Computed values

The reaction SiH2(NEt2)2 → SiH(NEt2)2* + H* (SiH2(NEt2)2 = bis(diethylamino)silane) at a full inhibitor layer of (dimethylamino)trimethylsilane (bound by SiMe3(NMe2) → SiC5H14N* + ½ H2; 1.9 per nm²), less one molecule per cell, on clean ruthenium (0001) surface (1.57 nm² supercell, gas pressure 10 Pa) was studied in transition-state theory on r2SCAN+rVV10 (remark: not checked against measurements; assumes that the H is carried off; the inhibitors move aside, over an unknown barrier; with estimated vibrations), where its log10 of the net rate per site in s⁻¹ at 150 °C, for this reaction in the absence of competing ones equals 4.3, its log10 of the net rate per site in s⁻¹ at 250 °C, for this reaction in the absence of competing ones equals 4.2 and its log10 of the net rate per site in s⁻¹ at 350 °C, for this reaction in the absence of competing ones equals 4.2. The reaction [CH3O3S]* + MoO2Cl2 → Cl* + [CH3O3S]MoO2Cl* at a full inhibitor layer of methanesulfonic acid (bound by MeSO3H → CH3SO3* + ½ H2; 5.9 per nm²) on bare Mo(110) (1.54 nm² cell, gas at 10 Pa) was studied in transition-state theory on optB88-vdW//r2SCAN+rVV10 (remark: not checked against measurements; a product has no bond to the surface, and might desorb; the product can fall back, so it assumes a further step that takes 1 s; the top may be a constrained point on the way into the layer; with estimated vibrations), where its log10 of the net rate per site in s⁻¹ at 250 °C, for this reaction in the absence of competing ones equals -11.9, its log10 of the net rate per site in s⁻¹ at 400 °C, for this reaction in the absence of competing ones equals -11.6 and its log10 of the net rate per site in s⁻¹ at 550 °C, for this reaction in the absence of competing ones equals -12.1. The reaction O-H* + Ru(EtCp)2 → O-Ru(EtCp)* + EtCpH (Ru(EtCp)2 = bis(ethylcyclopentadienyl)ruthenium) at a full inhibitor layer of (dimethylamino)trimethylsilane (bound by SiMe3(NMe2) + H* → SiC3H9* + C2H7N; 2.5 per nm²), less one molecule per cell, on OH-terminated amorphous HfO2 (6.7 OH nm⁻²) (1.19 nm² supercell, gas pressure 10 Pa) was studied in transition-state theory on HSE06-D3(BJ)//r2SCAN+rVV10 (remark: not checked against measurements; from a constrained structure, not a true saddle; one patch of a glass that a learned potential made; with estimated vibrations), where its log10 of the net rate per site in s⁻¹ at 150 °C, for this reaction in the absence of competing ones equals -19.8, its log10 of the net rate per site in s⁻¹ at 250 °C, for this reaction in the absence of competing ones equals -16.3 and its log10 of the net rate per site in s⁻¹ at 350 °C, for this reaction in the absence of competing ones equals -14.0. Within transition-state theory on optB88-vdW//r2SCAN+rVV10, the reaction [C5H7O2]* + HfCp2Me2 → Me* + [C5H7O2]Hf(C5H5)2Me (HfCp2Me2 = bis(cyclopentadienyl)dimethylhafnium) at a full inhibitor layer of acetylacetone (enol) (bound by Hacac + NH2* → C5H7O2* + NH3; 3.4 per nm²), less one molecule per cell, on amorphous Si3N4 with 4.3 NH2 and 4.3 NH per nm² (1.16 nm² cell, gas at 10 Pa) (remark: not checked against measurements; from a constrained structure, not a true saddle; its edge-sharing tetrahedra may be unusually reactive; one patch of a glass that a learned potential made; the final products' energy is unknown; the slab has a lower form; with estimated vibrations) is found to have a log10 of the net rate per site in s⁻¹ at 150 °C, for this reaction in the absence of competing ones of -43.3, a log10 of the net rate per site in s⁻¹ at 250 °C, for this reaction in the absence of competing ones of -35.6 and a log10 of the net rate per site in s⁻¹ at 350 °C, for this reaction in the absence of competing ones of -30.4. The reaction PhSH → SPh* + H* (by S-H scission; PhSH = benzenethiol) on OH-terminated amorphous Al2O3 (7.2 OH nm⁻²) (1.11 nm² supercell, gas pressure 10 Pa) was studied in transition-state theory on rev-vdW-DF2//r2SCAN+rVV10 (remark: this method missed its lab check on sticking probabilities; one patch of a glass that a learned potential made; the product can fall back, so it assumes a further step that takes 1 s; the slab has a lower form; with estimated vibrations), where its log10 of the net rate per site in s⁻¹ at 150 °C, for this reaction in the absence of competing ones equals -6.1, its log10 of the net rate per site in s⁻¹ at 250 °C, for this reaction in the absence of competing ones equals -7.9, its log10 of the net rate per site in s⁻¹ at 350 °C, for this reaction in the absence of competing ones equals -9.1 and its log10 of the net rate per site in s⁻¹ at 450 °C, for this reaction in the absence of competing ones equals -9.9. Within transition-state theory on HSE06-D3(BJ)//r2SCAN+rVV10, the reaction Hf(OtBu)4 → Hf(OtBu)3* + OtBu* (Hf(OtBu)4 = tetrakis(tert-butoxo)hafnium) on native oxide of tungsten, modeled as amorphous WO3 with 4.1 OH per nm² (1.46 nm² supercell, gas pressure 10 Pa) (remark: r2SCAN+rVV10 missed its lab check on sticking probabilities; a higher saddle may lie on the way; one patch of a glass that a learned potential made; the product can fall back, so it assumes a further step that takes 1 s; with estimated vibrations) is found to have a log10 of the net rate per site in s⁻¹ at 150 °C, for this reaction in the absence of competing ones of 0.3, a log10 of the net rate per site in s⁻¹ at 250 °C, for this reaction in the absence of competing ones of -3.3, a log10 of the net rate per site in s⁻¹ at 350 °C, for this reaction in the absence of competing ones of -5.8 and a log10 of the net rate per site in s⁻¹ at 450 °C, for this reaction in the absence of competing ones of -7.5. The reaction [C6H6N]* + MoO2Cl2 → Cl* + [C6H6N]MoO2Cl at a full inhibitor layer of aniline (bound by aniline + OH* → C6H6N* + H2O; 4.3 per nm²) on OH-terminated amorphous InGaZnO4 (6.9 OH nm⁻²) (1.16 nm² supercell, gas pressure 10 Pa) was studied in transition-state theory on rev-vdW-DF2//r2SCAN+rVV10 (remark: not checked against measurements; from a constrained structure, not a true saddle; one patch of a glass that a learned potential made; the slab has a lower form; with estimated vibrations), where its log10 of the net rate per site in s⁻¹ at 250 °C, for this reaction in the absence of competing ones equals -4.1, its log10 of the net rate per site in s⁻¹ at 400 °C, for this reaction in the absence of competing ones equals -3.2 and its log10 of the net rate per site in s⁻¹ at 550 °C, for this reaction in the absence of competing ones equals -2.6. Within transition-state theory on r2SCAN+rVV10, the reaction [C2H3O2]* + Hf(NMe2)4 → NMe2* + [C2H3O2]Hf(NMe2)3* (Hf(NMe2)4 = tetrakis(dimethylamido)hafnium) at a full inhibitor layer of acetic acid (bound by AcOH → C2H3O2* + H*; 3.2 per nm²) on clean C54-TiSi2(001) (1.57 nm² supercell, gas pressure 10 Pa) (remark: not checked against measurements; from a constrained structure, not a true saddle; the product can fall back, so it assumes a further step that takes 1 s; the slab has a lower form; with estimated vibrations) is found to have a log10 of the net rate per site in s⁻¹ at 150 °C, for this reaction in the absence of competing ones of -16.3, a log10 of the net rate per site in s⁻¹ at 250 °C, for this reaction in the absence of competing ones of -17.1 and a log10 of the net rate per site in s⁻¹ at 350 °C, for this reaction in the absence of competing ones of -17.6. The reaction O-H* + Hf(NEtMe)4 → O-Hf(NEtMe)3* + HNEtMe (Hf(NEtMe)4 = tetrakis(ethylmethylamido)hafnium) at a full inhibitor layer of acetic acid (bound by AcOH + OH* → C2H3O2* + H2O; 3.4 per nm²) on OH-terminated amorphous SiO2 (4.1 OH nm⁻²) (1.45 nm² supercell, gas pressure 10 Pa) was studied in transition-state theory on rev-vdW-DF2//r2SCAN+rVV10 (remark: not checked against measurements; from a constrained structure, not a true saddle; one patch of a glass that a learned potential made; the slab has a lower form; with estimated vibrations), where its log10 of the net rate per site in s⁻¹ at 150 °C, for this reaction in the absence of competing ones equals -5.4, its log10 of the net rate per site in s⁻¹ at 250 °C, for this reaction in the absence of competing ones equals -5.9 and its log10 of the net rate per site in s⁻¹ at 350 °C, for this reaction in the absence of competing ones equals -6.2. Within transition-state theory on optB88-vdW//r2SCAN+rVV10, the reaction HfCl4 → HfCl3* + Cl* at a full inhibitor layer of 1-hexyne (bound by BuCCH → C6H9* + ½ H2; 5.4 per nm²) on clean tungsten (110) surface (1.48 nm² supercell, gas pressure 10 Pa) (remark: not checked against measurements; from a constrained structure, not a true saddle; other bonds change too; the inhibitors move aside, over an unknown barrier; the product can fall back, so it assumes a further step that takes 1 s; the top may be a constrained point on the way into the layer; with estimated vibrations) is found to have a log10 of the net rate per site in s⁻¹ at 150 °C, for this reaction in the absence of competing ones of -31.9, a log10 of the net rate per site in s⁻¹ at 250 °C, for this reaction in the absence of competing ones of -28.5 and a log10 of the net rate per site in s⁻¹ at 350 °C, for this reaction in the absence of competing ones of -26.1. Within transition-state theory on HSE06-D3(BJ)//r2SCAN+rVV10, the reaction O-H* + Ru(cymene)(chd) → O-Ru(chd)(cymene·H)* (Ru(cymene)(chd) = (1,3-cyclohexadiene)(p-cymene)ruthenium) on OH-terminated amorphous TiO2 (4.1 OH nm⁻²) (1.46 nm² supercell, gas pressure 10 Pa) (remark: r2SCAN+rVV10 missed its lab check on sticking probabilities; a lower path may exist; one patch of a glass that a learned potential made; the product can fall back, so it assumes a further step that takes 1 s; with estimated vibrations) is found to have a log10 of the net rate per site in s⁻¹ at 150 °C, for this reaction in the absence of competing ones of -9.2, a log10 of the net rate per site in s⁻¹ at 250 °C, for this reaction in the absence of competing ones of -8.3, a log10 of the net rate per site in s⁻¹ at 350 °C, for this reaction in the absence of competing ones of -9.5 and a log10 of the net rate per site in s⁻¹ at 450 °C, for this reaction in the absence of competing ones of -10.5. Within transition-state theory on rev-vdW-DF2//r2SCAN+rVV10, the reaction O-H* + HfCl4 → O-HfCl3* + HCl at a full inhibitor layer of bis(dimethylamino)dimethylsilane (bound by SiMe2(NMe2)2 + H* → SiC4H12N* + C2H7N; 2.3 per nm²), less one molecule per cell, on hydroxylated monoclinic ZrO2 (-111) surface with a bridging OH density of 4.5 nm⁻² (1.33 nm² supercell, gas pressure 10 Pa) (remark: not checked against measurements; with estimated vibrations) is found to have a log10 of the net rate per site in s⁻¹ at 150 °C, for this reaction in the absence of competing ones of 1.2, a log10 of the net rate per site in s⁻¹ at 250 °C, for this reaction in the absence of competing ones of 3.3 and a log10 of the net rate per site in s⁻¹ at 350 °C, for this reaction in the absence of competing ones of 4.0.